Computed values

HSE06-D3(BJ)//r²SCAN+rVV10 run on amorphous SiO₂ surface with an OH density of 4.1 nm⁻², reaction O-Si(nPr)(OMe)2* + H2O → O-Si(nPr)(OH)(OMe)* + MeOH (co-reactant's ligand exchange; following O-H* + Si(nPr)(OMe)3 → O-Si(nPr)(OMe)2* + MeOH; the grafted Si is bonded to one O of the surface), 1.45 nm² cell (remark: not checked against measurements; one patch of a glass that a learned potential made) finished: adsorption energy before reaction (negative if bound) = -0.34 eV, reaction energy (from the separated reactants to the separated products) = 0.14 eV, reaction energy (from the separated reactants to the separated products, at the best site found) = 0.10 eV, reaction energy (from the separated reactants to the adsorbed products, before desorption) = -0.19 eV, desorption energy of the gaseous product = 0.33 eV
r²SCAN+rVV10 run on defective α-AlF₃(01-12) surface with one AlF₃ added as an ad-unit, ligand transfer F* + AlH(CH3)2 → H* + AlF(CH3)2, which hands H to the added Al atom (originally bonded to 5 F), 1.92 nm² cell (remark: not checked against measurements) finished: adsorption energy before reaction (negative if bound) = -2.50 eV, reaction energy (from the separated reactants to the separated products) = -0.20 eV
r²SCAN+rVV10 run on clean (110) surface of niobium, etch step CH3Cl(g) → CH3 (on 3 Nb) + Cl (on 3 Nb) (CH3Cl breaking its C-Cl bond), 1.23 nm² cell (remark: not checked against measurements) finished: adsorption energy before reaction (negative if bound) = -0.86 eV, reaction energy (from the separated reactants to the product) = -4.19 eV
r²SCAN+rVV10 run on Si(100)(2×1)-Cl, one Cl atop each dimer atom, etch step Cl2(g) → Cl (held as an anion, near the surface but with no covalent bond to it) + Cl (on the site's own Si and its neighbour Ge), with the surface's Si-Ge (the named bond) parted (the first reaction of Cl2 near the Si-Ge dimer bond of (*Ge)2(*GeCl)SiCl; Ge in place of three of the site's Si neighbours), 1.18 nm² cell (remark: not checked against measurements) finished: adsorption energy before reaction (negative if bound) = -0.21 eV, reaction energy (from the separated reactants to the product) = -0.18 eV
HSE06-D3(BJ)//r²SCAN+rVV10 run on amorphous HfO₂ with 6.7 F/nm², ligand transfer F* + SiHCl(CH3)2 → H* + SiFCl(CH3)2, which hands H to a top Hf atom (originally bonded to 5 F and 1 O), 1.19 nm² cell (remark: not checked against measurements; one patch of a glass that a learned potential made; the surface is metastable, as it has a lower form) finished: adsorption energy before reaction (negative if bound) = -1.18 eV, reaction energy (from the separated reactants to the separated products) = 0.72 eV, reaction energy (from the separated reactants to the adsorbed products, before desorption) = 0.27 eV, desorption energy of the gaseous product = 0.45 eV
HSE06-D3(BJ)//r²SCAN+rVV10 run on clean Si(001)-2×1, reaction AsH3(g) → AsH2* + H* (dissociative adsorption; AsH2 goes to the Si atom and H to the Sn atom) at the two atoms of one dimer (bare Si and bare Sn), 2.36 nm² cell (remark: not checked against measurements) finished: adsorption energy before reaction (negative if bound) = -1.32 eV, reaction energy (from the separated reactants to the product) = -1.82 eV
rev-vdW-DF2//r²SCAN+rVV10 run on amorphous-phase InGaZnO₄ with a clean, unfunctionalized surface, etch step *ZnCl + HCl(g) → *ZnCl-Cl + H (on 1 O) (HCl splitting its H-Cl bond; once the site has reacted with 1 HCl), at a site with one Zn that starts bonded to O at 1.96, O at 1.97, O at 2.05 and Cl at 2.30 Å, 1.16 nm² cell (remark: not checked against measurements; one patch of a glass that a learned potential made; the reference surface relaxed to a lower form) finished: adsorption energy before reaction (negative if bound) = -0.46 eV, reaction energy (from the separated reactants to the product) = -0.78 eV
RPBE//r²SCAN+rVV10 run on hydroxylated α-Al2O3(0001), with 15.3 bridging OH per nm², reaction O-H* + HfBr4 → O-HfBr3* + HBr (first ligand exchange), 1.37 nm² cell (remark: not checked against measurements) finished: adsorption energy before reaction (negative if bound) = -0.55 eV, reaction energy (from the separated reactants to the separated products) = -0.24 eV, reaction energy (from the separated reactants to the separated products, at the best site found) = -0.57 eV, reaction energy (from the separated reactants to the adsorbed products, before desorption) = -0.32 eV, desorption energy of the gaseous product = 0.08 eV
r²SCAN+rVV10 run on otherwise H-covered 4H-SiC(0001) with bilayer steps, reaction SiCl2(g) + CH3* → CH2(SiHCl2)* (insertion in a surface bond) at a surface C atom at a step's edge, a neighbouring C bears H, 2.62 nm² cell (remark: not checked against measurements) finished: adsorption energy before reaction (negative if bound) = -0.51 eV, reaction energy (from the separated reactants to the product) = -1.62 eV
HSE06-D3(BJ)//r²SCAN+rVV10 run on GaN(10-10) with full NH₂ coverage of the surface Ga sites and full H coverage of the surface N sites (one per site), reaction N-H* + GaMe3 → N-GaMe2* + CH4 (first ligand exchange), 0.99 nm² cell (remark: not checked against measurements) finished: adsorption energy before reaction (negative if bound) = -1.21 eV, reaction energy (from the separated reactants to the separated products) = -1.40 eV, reaction energy (from the separated reactants to the separated products, at the best site found) = -1.85 eV, reaction energy (from the separated reactants to the adsorbed products, before desorption) = -1.62 eV, desorption energy of the gaseous product = 0.22 eV
HSE06-D3(BJ)//r²SCAN+rVV10 run on Ge(110) with a single hydrogen atom chemisorbed on each first-layer germanium atom, etch step (*Ge)(*GeH)2GeH + HF(g) → (*Ge)(*GeH)GeHF + *GeH2 (HF breaking the Ge-Ge chain bond), 1.36 nm² cell (remark: not checked against measurements) finished: adsorption energy before reaction (negative if bound) = -0.15 eV, reaction energy (from the separated reactants to the product) = 0.70 eV
r²SCAN+rVV10 run on H/Si₀.₅Ge₀.₅(100)-(2×1) at a coverage of one H on each dimer atom, etch step (*Ge)2(*GeH)SiH + HF(g) → (*Ge)(*GeH)SiHF + *GeH (HF breaking the Si-Ge back bond), at the Si that starts bonded to H at 1.49, Ge at 2.38, Ge at 2.39 and Ge at 2.45 Å, whose 2.39 Å bond breaks, 1.22 nm² cell (remark: not checked against measurements; one random arrangement of the alloy) finished: adsorption energy before reaction (negative if bound) = -0.24 eV, reaction energy (from the separated reactants to the product) = -0.48 eV
rev-vdW-DF2//r²SCAN+rVV10 run on amorphous Si3N4 with 4.3 NH2 and 4.3 NH per nm², etch step (*N)2SiF2 + H2O(g) → (*N)SiF2(OH) + *NH (H2O breaking the Si-N back bond; once the site has reacted with 1 HF), at the Si that starts bonded to F at 1.59, F at 1.61, N at 1.73 and N at 1.75 Å, whose 1.73 Å bond breaks, 1.16 nm² cell (remark: not checked against measurements; one patch of a glass that a learned potential made; one site of one small amorphous model; the surface is metastable, as it has a lower form) finished: adsorption energy before reaction (negative if bound) = -0.43 eV, reaction energy (from the separated reactants to the product, at the best site found) = -1.02 eV
RPBE//r²SCAN+rVV10 run on adsorbate-free CuO(111), ligand transfer O* + NbF5 → O-NbF4* + F*, which hands F to a top Cu atom (originally bonded to 3 O), 1.39 nm² cell (remark: not checked against measurements; its electronic state is in doubt; r2SCAN+rVV10 distorts this crystal's cell) finished: adsorption energy before reaction (negative if bound) = -0.59 eV, reaction energy (from the separated reactants to the product) = -0.14 eV
RPBE//r²SCAN+rVV10 run on adsorbate-free NiAl(110), etch step CH3F(g) → CH3 (on 1 Al and 2 Ni) + F (on 1 Al) (CH3F breaking its C-F bond), 0.92 nm² cell (remark: not checked against measurements) finished: adsorption energy before reaction (negative if bound) = 0.15 eV, reaction energy (from the separated reactants to the product) = -0.76 eV
r²SCAN+rVV10 run on (10-10) surface of fluorinated wurtzite-type ZnO, 11.9 F atoms/nm², ligand transfer F* + SiHCl(CH3)2 → Cl* + SiHF(CH3)2, which hands Cl to a top Zn atom (originally bonded to 4 F and 1 O), 1.34 nm² cell (remark: not checked against measurements; the surface is metastable, as it has a lower form) finished: adsorption energy before reaction (negative if bound) = -0.63 eV, reaction energy (from the separated reactants to the separated products) = -0.93 eV, reaction energy (from the separated reactants to the adsorbed products, before desorption) = -1.08 eV, desorption energy of the gaseous product = 0.15 eV
rev-vdW-DF2//r²SCAN+rVV10 run on LaF₃(0001) surface, ligand transfer F* + SiBr4 → Br* + SiFBr3, which hands Br to a top La atom (originally bonded to 9 F), 1.33 nm² cell (remark: not checked against measurements) finished: adsorption energy before reaction (negative if bound) = -0.52 eV, reaction energy (from the separated reactants to the separated products) = -0.63 eV, reaction energy (from the separated reactants to the adsorbed products, before desorption) = -1.13 eV, desorption energy of the gaseous product = 0.51 eV
r²SCAN+rVV10 run on hydroxylated monoclinic ZrO2(001), with 7.5 bridging OH per nm², reaction O-H* + ZrCp(NMe2)3 → O-Zr(C5H5)(NMe2)2* + HNMe2 (first ligand exchange), 1.07 nm² cell (remark: not checked against measurements) finished: adsorption energy before reaction (negative if bound) = -1.38 eV, reaction energy (from the separated reactants to the separated products) = -1.69 eV, reaction energy (from the separated reactants to the separated products, at the best site found) = -2.36 eV, reaction energy (from the separated reactants to the adsorbed products, before desorption) = -1.48 eV
RPBE//r²SCAN+rVV10 run on surface-fluorinated β-Ga₂O₃(010), 11.6 F nm⁻², ligand transfer F* + CCl4 → Cl* + CFCl3, which hands Cl to a top Ga atom (originally bonded to 3 F and 2 O), 1.37 nm² cell (remark: not checked against measurements; the surface is metastable, as it has a lower form) finished: adsorption energy before reaction (negative if bound) = 0.55 eV, reaction energy (from the separated reactants to the adsorbed products, before desorption) = 0.56 eV
r²SCAN+rVV10 run on monolayer h-BN, etch step F2(g) → F (near the surface, with no covalent bond to it) + F (on 1 B) (F2 breaking its F-F bond), 1.35 nm² cell (remark: not checked against measurements) finished: adsorption energy before reaction (negative if bound) = -0.29 eV
ωB97M-V//r²SCAN+rVV10 run on GaAs(110) clean surface, reaction Al(CH3)3(g) → Al(CH3)2* + CH3* (dissociative adsorption; Al(CH3)2 goes to the As atom and CH3 to the Ga atom) at two bonded surface atoms (bare Ga and bare As), 1.35 nm² cell (remark: not checked against measurements) finished: adsorption energy before reaction (negative if bound) = -1.22 eV, reaction energy (from the separated reactants to the product) = -1.40 eV
rev-vdW-DF2//r²SCAN+rVV10 run on pristine Pt(111) surface, reaction RuCp2 → C10H9Ru* + H* (dissociative adsorption), 1.07 nm² cell (remark: not checked against measurements; its electronic state is in doubt) finished: adsorption energy before reaction (negative if bound) = -0.79 eV, reaction energy (from the separated reactants to the product) = -1.05 eV, reaction energy (from the separated reactants to the product, at the best site found) = -1.30 eV